Simulation summary

MnRu2Ga2Ge in P4mm, (001) surface by r²SCAN => surface energy 1.24 J/m2
NbCr₂C₂ (011) in Cmcm, orthorhombic by r²SCAN => surface energy 2.00 J/m2
ZnInSbTe in R3m, (10-14) surface by r2SCAN+rVV10 => surface energy 0.59 J/m2
LiLa₂YHfTiO₉ (11̄3) in P1̄, triclinic by r²SCAN => surface energy 1.17 J/m2
MnPd₂ (001) in P4/mmm, tetragonal by r²SCAN => surface energy 1.63 J/m2
Cr₅Si₃ (0001) in P6₃/mcm, hexagonal by GGA-PBEsol => surface energy 2.50 J/m2
Ta₂₄Os₅Au₃ (130) in C222, orthorhombic by r²SCAN => surface energy 3.09 J/m2
YMgPTe (001) in Pnma, orthorhombic by r2SCAN+rVV10 => surface energy 0.74 J/m2
Zr₂GaC (202̄1) in P6₃/mmc, hexagonal by r²SCAN => surface energy 1.85 J/m2
Mn₂Co₄SiAs (001) in P4/mmm, tetragonal by r²SCAN => surface energy 1.96 J/m2
Ti4Co3Pd9 in P-3m1, (01-11) surface by r²SCAN => surface energy 2.01 J/m2
BiInSe₂ (101̄) in C2/m, monoclinic by r2SCAN+rVV10 => surface energy 0.38 J/m2
BaSO4 in F-43m, (100) surface by r²SCAN => surface energy 0.19 J/m2
Nb₂VS₉ (001) in P2₁/m, monoclinic by r2SCAN+rVV10 => surface energy 0.35 J/m2
CuReN₂ (202̄3) in P6₃/mmc, hexagonal by r²SCAN (remark: may be polar) => surface energy 2.54 J/m2
Cu3AsTe4 in P-43m, (110) surface by r2SCAN+rVV10 => surface energy 0.45 J/m2